Within RPBE//r2SCAN+rVV10, the removal of one surface atom as H2O(g) on rearranged form of amorphous SiO2 with OH, after adsorbing 4.1 HF per nm² (1.45 nm² cell) (remark: not checked against measurements; a rebuilt layer, which a real surface needn't reach; an upper bound; one patch of a glass that a learned potential made) is found to have a removal energy of the most easily removed site found, with surface species providing any ligands of 0.52 eV. Within detailed balance with unit sticking on rev-vdW-DF2, CH3NH2* on Hf/N-terminated HfN(100) (remark: this method missed its lab check on binding energies; the program warned about an electronic state) is found to have a log10(k_des/s⁻¹) at 200 °C of 4.4, a log10(k_des/s⁻¹) at 300 °C of 6.4 and a log10(k_des/s⁻¹) at 400 °C of 7.8. the reaction Ti(NH2)Cl4* → Ti(NH)Cl4* + H* on N/Ti-terminated TiN(100) was studied in optB88-vdW//rev-vdW-DF2 (remark: the same calculation in rev-vdW-DF2 missed its lab check), where its forward activation barrier from the adsorbed reactant equals 1.37 eV. WO2F2 (space group Cmcm) was studied in optB88-vdW//rev-vdW-DF2 (remark: not checked against measurements; has imaginary modes), where its E_form (from solid W and O₂ gas and F₂ gas) equals -2.6 eV atom⁻¹. the isolated neutral Lu–Os diatomic system (lowest-energy spin-unrestricted solution found) was studied in scalar-relativistic r2SCAN, where its ⟨S²⟩(R = 1 Å) equals 0.76, its ⟨S²⟩(R = 1.1 Å) equals 0.76, its ⟨S²⟩(R = 1.2 Å) equals 0.76, its ⟨S²⟩(R = 1.3 Å) equals 0.76, its ⟨S²⟩(R = 1.4 Å) equals 0.76 and its ⟨S²⟩(R = 1.5 Å) equals 0.76. a +2 charged peroxide defect (self-trapped holes) in amorphous InGaZnO4 (mean value for sites at the upper edge of the valence band) was studied in hybrid DFT (HSE06) (remark: a learned potential made the glass; not checked against measurements, and a related check on crystals missed), where its (0/2+) thermodynamic transition level below the conduction band edge equals 1.69 eV and its (0/2+) thermodynamic transition level above the valence band edge equals 0.80 eV. Within r2SCAN with HSE06 band edges, B_i in α-alumina (chemical potentials referenced to the elemental phases) (remark: a lower state may be missing; an unsure finite-size correction; not checked against measurements) is found to have a ΔH_f (E_F = E_VBM + E_g/2) of 3.52 eV and a stable charge state q at midgap E_F of 3 e. Within RPBE, N_i in copper dialuminide (space group I4/mcm) (remark: not checked against measurements) is found to have an E_f − E_f,min for N sites, Cu-rich limit bounded by zero native defect formation energy of 0.00 eV, an E_f − E_f,min for N sites, Al-rich limit bounded by zero native defect formation energy of 0.00 eV and a relative formation energy of N (most stable site = 0) at chemical potentials midway between the two limits of 0.00 eV. Within transition-state theory on rev-vdW-DF2//r2SCAN+rVV10, the reaction Si-H* + SiMe3(NMe2) → Si-SiMe3* + HNMe2 (SiMe3(NMe2) = (dimethylamino)trimethylsilane) on 4H-SiC(0001) slab with every top-layer silicon atom terminated by one hydrogen atom (A = 0.98 nm², P = 10 Pa) (remark: this method missed its lab check on sticking probabilities; on the hexagonally stacked one of this polytype's two terraces) is found to have a log10 of net reaction events per site per second at 150 °C, disregarding competing reactions of -31.5, a log10 of net reaction events per site per second at 250 °C, disregarding competing reactions of -26.0, a log10 of net reaction events per site per second at 350 °C, disregarding competing reactions of -22.2 and a log10 of net reaction events per site per second at 450 °C, disregarding competing reactions of -19.5. gaseous H2CS (name: thioformaldehyde) was studied in ωB97M-V without VV10//ωB97X-D3(BJ), where its permanent dipole moment (PDM) equals 1.69 D. Within DFT (r2SCAN), an N dangling bond (backed by two Al and one Ga) near the interface of Si3N4 on the polar faces of Al0.25Ga0.75N (0.8 Å into the Al0.25Ga0.75N from interface 2, the N face, (000-1), of Al0.25Ga0.75N against Si3N4, total charge 0, reaction: N• + H2 → N-H + H) (remark: one path at one site in one model; the released atom ends up bonded, not free; the start is hardly a minimum; the H2 is bound to the site; not checked against measurements) is found to have an E_IS relative to neutral DB + H2(g) of 0.35 eV. Within DFT (r2SCAN), a free-standing 0.94 nm thick (10-10) film of ruthenium (space group P63/mmc) (8 atomic layers, both surfaces Ru-terminated and cleaved 0.78 Å above the next layer, T = 300 K, transport along [1-210]) (remark: not checked against measurements; magnetic here, unlike the bulk, perhaps spuriously; functionals differ widely on its moments) is found to have a conductance per unit width in the ballistic limit of 16.6 G₀/nm, a ballistic Landauer conductance per cross-sectional area G/A of 1.37 ×10¹⁵ S/m², a ballistic conductance per area normalized to the bulk value of 0.942, a ratio of electrical conductivity to that of the bulk for a common constant relaxation time of 0.712 and a G↑/(G↑ + G↓) in the ballistic limit (↑ = majority spin) of 53 %. splitting of Si(OH)2F–CH3 (a cluster mimicking low-k organosilica) at the Si–C bond by HF under aqueous conditions (1 M etchant, 3 more waters treated explicitly, associative channel) was studied in LC-ωPBE-D3(BJ)/SMD//B3LYP-D4 (remark: this method missed its lab check), where its ΔG of the reactant complex vs. separated reactants (25 °C) equals 20.0 kJ/mol, its Gibbs free energy of the first transition state (Si-F bond formation and H transfer) relative to the separated reactants at 25 °C equals 52.2 kJ/mol, its Gibbs energy of the addition intermediate at 25 °C measured from the isolated reactants equals 45.7 kJ/mol, its ΔG(TS2) vs. separated reactants (Si–C scission, 2 H transfers, 25 °C) equals 152.0 kJ/mol and its Gibbs free energy of the product complex relative to the separated reactants at 25 °C equals -81.4 kJ/mol. Within B2GP-PLYP-D3(BJ)//ωB97X-D3(BJ), the gas-phase dissociation Co(C2H4)2 → Co(C2H4) + C2H4 (remark: not checked against measurements; a ground state's spin is unsure) is found to have a bond dissociation energy at 0 K of 1.55 eV. Within PBE0-D3(BJ)/SMD//B3LYP-D4, the Si(OSiH3)2(NH2)-NHSiH3 + F⁻ reaction in water (Si–N cleavage, silicon oxynitride cluster model) (1 M etchant, 3 more waters treated explicitly, associative channel) (remark: this method missed its lab check; ωB97M-V's Si-N barriers are far below those from measured etch rates) is found to have a Gibbs free energy barrier at 25 °C (largest rise from the reactants or any preceding minimum) of 88.0 kJ/mol and a log10 of the Eyring rate constant per bond (s⁻¹) at 25 °C and 1 M etchant of -2.6. Within r2SCAN+rVV10, the TaCl5 adsorption complex on clean W(110) (adsorbed without dissociation, 0.88/nm²) (remark: partly dissociated, with a bond stretched by over 18%; at best metastable, as a reacted form is lower in r2SCAN+rVV10) is found to have a deformation energy of the substrate of 0.32 eV, a distortion energy of the adsorbate, E_dist,ads of 4.12 eV, an interaction energy (E_int) of the distorted fragments, adsorbate and surface of -8.78 eV, a nonlocal dispersion contribution to the adsorption energy of -0.91 eV, a change in zero-point vibrational energy on adsorption of 0.01 eV and a highest harmonic ν̃ of the adsorbate of 350 cm^-1. Within r2SCAN+rVV10, fluorinated m-ZrO2(001), with 7.5 bridging F per nm², after adsorbing 1.9 HF per nm² (A = 1.07 nm² per surface cell) is found to have a mean net atomic charge (Bader) of added H with 1 O neighbors of 0.66 e and an average H-O distance for added H with 1 bonded O neighbors of 0.973 Å. Ca2Ni12As7 (space group P-6) (geometry optimized at the r²SCAN level) was studied in PBEsol + Boltzmann transport with a constant mean free path (remark: not checked against measurements), where its orbital MR (B ⊥ I, Bλ = 100 T nm, three-axis average) equals 2.7 %, its orbital MR (B ⊥ I, Bλ = 1000 T nm, three-axis average) equals 80 %, its longitudinal orbital magnetoresistance Δρ/ρ at Bℓ = 100 T nm, averaged over three axes equals 1.5 % and its longitudinal orbital magnetoresistance Δρ/ρ at Bℓ = 1000 T nm, averaged over three axes equals 31 %. gas-phase abstraction from SiH2I2 by CH3 to form SiHI2 and CH4 was studied in ωB97X-D3(BJ), where its ΔS of reaction at 1 bar and 298 K equals 0.1 J/(mol K) and its reaction zero-point energy change ΔE_ZPE equals 15.6 kJ/mol. Within DFT (r2SCAN), O_C–C_i in carbon (space group Fd-3m) (most stable geometry for each charge state) is found to have a lowest eigenvalue of the elastic dipole tensor in charge state 0 (positive for lattice expansion) of 7.2 eV, an intermediate principal elastic dipole component, charge 0 (sign convention: positive = expansive) of 10.4 eV and a largest eigenvalue of the defect force-dipole tensor at charge 0 (positive when the defect expands the lattice) of 67.1 eV. Within rev-vdW-DF2 on r2SCAN+rVV10 geometries, the reaction Si-Si + H2O → Si-OH + H-Si of one molecule with one Si-Si bond in x = 1.75 composition of a-SiOₓ modeled by Si40O70 (3 typical bonds, averaged) (remark: barely checked against measurements; the glass is a bond-switching model; probably about 0.2 eV too low, to judge by coupled cluster on molecules; many such bonds gave no path) is found to have a TS energy (relative to the isolated molecule and bare glass) of 1.72 eV and an E_a (from the molecule's lowest state next to the bond) of 1.92 eV. Within r2SCAN ΔSCF, an O atom (neighbours Ga at 1.87 Å (which has 4 O), Ga at 1.91 Å (4 O), Zn at 2.03 Å (4 O), Zn at 2.24 Å (4 O); 2.66 Å from the defect) at an O vacancy holding one H (charge +1; as H on metal; the missing O was bonded to 2 Ga and 2 Zn; nearest metals Ga at 1.8 Å, Zn at 2.1 Å, Ga at 2.4 Å, Zn at 2.6 Å and Ga at 3.4 Å) in a-GaZnO (Ga:Zn = 2:1) (remark: not checked against measurements; a learned potential made the glass; without the cell's charged background, about 0.2 eV higher per unit of positive charge) is found to have an E_B(O 1s) − ⟨E_B(O 1s, defect-free film)⟩ of 0.74 eV. Within HSE06 on r2SCAN geometries, an O atom (bonded to 3 In and 1 Ga; 2.83 Å from the defect) at an O vacancy holding two H (charge 0; as two H on metals; the missing O was bonded to 3 In and 1 Zn; nearest metals In at 2.0 Å, In at 2.2 Å, In at 2.3 Å, Zn at 3.1 Å and Ga at 3.6 Å) in amorphous InGaZnO_x (In/Ga/Zn molar ratio 2/1/1) (remark: such values missed their lab check; a learned potential made the glass) is found to have a ¹⁷O quadrupolar coupling constant C_Q of -1.98 MHz. MoO2ClI⁺ → I⁺ + MoO2Cl in the gas phase was studied in ωB97M-V//ωB97X-D3(BJ) (remark: not checked against measurements; includes a large, rough spin-orbit shift), where its ΔE_diss(0 K) equals 2.95 eV.